r²SCAN run on alpha-Cu3V2O8 (P-1), Ru substituting for Cu (5-fold site), 1 in 6 finished: unit-cell parameter a = 5.152 Å, b = 5.235 Å, lattice constant c = 6.499 Å, average nearest-neighbor distance at the 5-coordinate dopant site = 1.985 Å, relative change in volume per atom = -3.020 %
r²SCAN run on Fr2NaTlF6 (Fm-3m, cubic), point defect O_F, with 4.17% oxygen finished: unit-cell parameter a = 9.111 Å, average nearest-neighbor distance at the 2-coordinate dopant site = 2.317 Å, relative change in volume per atom = 0.211 %
r²SCAN run on BaGa4Al3 (P4/mmm, tetragonal), point defect Zn_Al (8-fold site), 1-in-12 replacement finished: unit-cell parameter a = 4.682 Å, lattice constant c = 7.808 Å, average nearest-neighbor distance at the 8-coordinate dopant site = 2.649 Å, relative change in volume per atom = -0.772 %
PBEsol run on MoN (P63/mmc, hexagonal), point defect La_Mo (site 1 of 2), 1-in-16 replacement finished: unit-cell parameter a = 2.867 Å, lattice constant c = 11.45 Å, average nearest-neighbor distance at the 6-coordinate dopant site = 2.384 Å, relative change in volume per atom = 3.801 %
r²SCAN run on rhombohedral BaTiO3 (R3m, rhombohedral), point defect Br_O, 1-in-21 replacement finished: unit-cell parameter a = 5.796 Å, lattice constant c = 7.088 Å, average nearest-neighbor distance at the 2-coordinate dopant site = 2.487 Å, relative change in volume per atom = 5.148 %
r²SCAN run on La2CuSbS5 (Ima2, orthorhombic), point defect Bi_Sb, 1-in-4 replacement finished: unit-cell parameter a = 13.32 Å, b = 7.617 Å, lattice constant c = 7.716 Å, average nearest-neighbor distance at the 4-coordinate dopant site = 2.687 Å, relative change in volume per atom = 0.358 %
r²SCAN run on Cu2GeTe3 (Cm, monoclinic), point defect Ir_Ge, 1-in-5 replacement finished: unit-cell parameter a = 7.302 Å, b = 12.56 Å, lattice constant c = 4.282 Å, average nearest-neighbor distance at the 4-coordinate dopant site = 2.541 Å, relative change in volume per atom = -1.263 %
PBEsol run on Fe4CoPd2Ni (I4/mmm) finished: unit-cell parameter a = 5.153 Å, lattice constant c = 7.263 Å, volumetric mass density = 9.539 g/cm^3, mean distance to the closest neighbouring atom = 2.572 Å, average bond length from Fe to its 12 closest atoms = 2.574 Å
r²SCAN run on delafossite AgInO2 (R-3m), Hf substituting for In, 1 in 7 finished: unit-cell parameter a = 3.288 Å, lattice constant c = 19.12 Å, relative change in volume per atom = 1.168 %
r²SCAN run on Y2RuIr3Si4 (P-4m2) finished: unit-cell parameter a = 4.158 Å, lattice constant c = 9.595 Å
r²SCAN run on willemite-type Zn2GeO4, point defect In_Zn (site 1 of 2), 1-in-12 replacement finished: unit-cell parameter a = 14.33 Å, lattice constant c = 9.597 Å, average nearest-neighbor distance at the 4-coordinate dopant site = 2.069 Å, relative change in volume per atom = 1.991 %
r²SCAN run on Cd2OSe (I-42d, tetragonal) finished: unit-cell parameter a = 5.610 Å, lattice constant c = 10.96 Å
r²SCAN run on Sc2SbSe (Pnma) finished: unit-cell parameter a = 6.839 Å, b = 4.029 Å, lattice constant c = 13.59 Å
HSE06 run on ZrVO4F (C2/m, monoclinic) finished: unit-cell parameter a = 9.004 Å, b = 6.769 Å, lattice constant c = 6.497 Å, volumetric mass density = 3.985 g/cm^3, mean distance to the closest neighbouring atom = 1.800 Å, ∠(a, c) of the conventional cell = 108.6 °
r²SCAN run on Cr3Mn3O8 (C2/m, monoclinic), point defect Ta_Cr (site 1 of 2), 1-in-6 replacement (remark: not the ground state) finished: unit-cell parameter a = 10.43 Å, b = 6.021 Å, lattice constant c = 6.177 Å, average nearest-neighbor distance at the 6-coordinate dopant site = 1.999 Å, relative change in volume per atom = 4.708 %
PBEsol run on MnRu2As (Fm-3m) finished: unit-cell parameter a = 5.958 Å
r²SCAN run on Mg4PdAg2 (R-3m, rhombohedral) finished: unit-cell parameter a = 4.584 Å, lattice constant c = 22.05 Å
r²SCAN run on MgRh2Zn3 (P21/m) finished: unit-cell parameter a = 5.232 Å, b = 4.046 Å, lattice constant c = 7.999 Å, volumetric mass density = 8.376 g/cm^3, mean distance to the closest neighbouring atom = 2.584 Å, ∠(a, c) of the conventional cell = 93.45 °
r²SCAN run on cubic K2SiH6 (Fm-3m), Cl substituting for H, 1 in 24 finished: unit-cell parameter a = 7.913 Å, mean nearest-neighbor distance dNN of the dopant site = 2.485 Å, relative change in volume per atom = 6.595 %
r²SCAN run on La2MoO6 (I41/acd, tetragonal), point defect S_O (4-fold site), 1-in-24 replacement finished: unit-cell parameter a = 5.907 Å, lattice constant c = 32.22 Å, average nearest-neighbor distance at the 4-coordinate dopant site = 2.636 Å, relative change in volume per atom = 4.031 %
r²SCAN run on CoPbO6At (P312) finished: unit-cell parameter a = 5.174 Å, lattice constant c = 5.422 Å, volumetric mass density = 7.556 g/cm^3, mean distance to the closest neighbouring atom = 1.977 Å, shortest nearest-neighbor distance = 1.890 Å
PBEsol run on RbEuS2O8 (C2/c), Br substituting for O (site 2 of 4), 1 in 32 finished: unit-cell parameter a = 13.90 Å, b = 5.515 Å, lattice constant c = 9.622 Å, mean nearest-neighbor distance dNN of the dopant site = 2.222 Å, relative change in volume per atom = 5.571 %
HSE06 run on Zr2N2O (I4/mmm, tetragonal) finished: unit-cell parameter a = 3.999 Å, lattice constant c = 11.03 Å, volumetric mass density = 4.264 g/cm^3, mean distance to the closest neighbouring atom = 2.036 Å, average bond length from Zr to its 5 closest atoms = 2.114 Å
PBEsol run on NbVFe2 (P4/mmm, tetragonal) finished: unit-cell parameter a = 2.791 Å, lattice constant c = 6.401 Å, volumetric mass density = 8.510 g/cm^3, mean distance to the closest neighbouring atom = 2.470 Å, shortest nearest-neighbor distance = 2.393 Å
r²SCAN run on Zr4AlN3 (P63/mmc, hexagonal), point defect S_N (site 1 of 2), 1-in-18 replacement finished: unit-cell parameter a = 3.263 Å, lattice constant c = 25.15 Å, average nearest-neighbor distance at the 6-coordinate dopant site = 2.522 Å, relative change in volume per atom = 1.930 %
HSE06 run on spinel Si3N4, point defect Pt_Si (6-fold site), with 4.17% platinum finished: unit-cell parameter a = 7.751 Å, average nearest-neighbor distance at the 6-coordinate dopant site = 2.008 Å, relative change in volume per atom = 1.549 %
r²SCAN run on MgAg3Zn3 (P63/m, hexagonal) finished: unit-cell parameter a = 7.595 Å, lattice constant c = 4.477 Å, volumetric mass density = 8.079 g/cm^3, mean distance to the closest neighbouring atom = 2.711 Å, shortest nearest-neighbor distance = 2.690 Å
PBEsol run on Ta2NbAl2, film, in (100) orientation,, ≈14-Å-thick layer, indices in the ordered crystal's lattice basis finished: unit-cell parameter a = 3.467 Å, b = 6.931 Å, mean distance to the closest neighbouring atom = 2.597 Å, out-of-plane distance between the outermost atoms = 12.66 Å
r²SCAN run on Ni2AuCuSn4 (P-3m1, trigonal), point defect Cd_Sn (next to 3 Cu and 3 Ni), 1-in-16 replacement finished: unit-cell parameter a = 4.079 Å, lattice constant c = 10.34 Å, average nearest-neighbor distance at the 6-coordinate dopant site = 2.711 Å, relative change in volume per atom = -0.036 %
PBEsol run on Cd3Tl2Sb3 (P-1, triclinic), point defect Se_Sb (next to 3 Cd and 1 Sb), 1-in-12 replacement finished: unit-cell parameter a = 4.865 Å, b = 8.932 Å, lattice constant c = 11.69 Å, average nearest-neighbor distance at the 4-coordinate dopant site = 2.763 Å, relative change in volume per atom = -0.817 %
r²SCAN run on ordered Ga0.8Al0.2As (I-4m2, tetragonal), point defect Ge_As (site 1 of 3), 1-in-15 replacement finished: unit-cell parameter a = 4.006 Å, lattice constant c = 28.46 Å, average nearest-neighbor distance at the 4-coordinate dopant site = 2.433 Å, relative change in volume per atom = 0.271 %
r²SCAN run on Y3Zn (P4/mmm, tetragonal) finished: unit-cell parameter a = 3.578 Å, lattice constant c = 8.829 Å